Computed values

## Ca<sub>2</sub>C<sub>3</sub> (Pa-3, no. 205)
r2SCAN meta-GGA results
magnetic moment: 0.00 μB/atom

## NaBi12AlTe21 (P3, #143)
r2SCAN+rVV10 results
magnetic moment: 0.00 μB/atom

## Zn2TeO4F2 (P42/mnm)
r2SCAN meta-GGA results
magnetic moment: 0.00 μB/atom

## HgZn2Si3As6 (Fdd2)
r2SCAN meta-GGA results
magnetic moment: 0.00 μB/atom

## WAl<sub>15</sub>O<sub>24</sub> (R32, no. 155)
r2SCAN meta-GGA results
magnetic moment: 0.00 μB/atom

## AcO (R3m, no. 160)
r2SCAN+rVV10 results
magnetic moment: 0.01 μB/atom

## AlIn<sub>5</sub>Rh<sub>3</sub>Te (Fmm2, no. 42)
DFT (PBEsol) results
magnetic moment: 0.00 μB/atom

## VP<sub>2</sub>O<sub>7</sub> (I2<sub>1</sub>2<sub>1</sub>2<sub>1</sub>, no. 24)
r2SCAN+U results
magnetic moment: 0.00 μB/atom

## Ra<sub>3</sub>As<sub>2</sub>O<sub>8</sub> (P-3m1, no. 164)
r2SCAN meta-GGA results
magnetic moment: 0.00 μB/atom

## Mn<sub>8</sub>Zn<sub>8</sub>Mg<sub>9</sub>O<sub>25</sub> (I4/mmm, no. 139)
r2SCAN meta-GGA results
magnetic moment: 0.00 μB/atom

## RbAgIn2O4 (P-3m1)
r2SCAN meta-GGA results
magnetic moment: 0.00 μB/atom

## GaNi<sub>3</sub>Ge<sub>4</sub>Si (Imm2, no. 44)
revTPSS results
magnetic moment: 0.00 μB/atom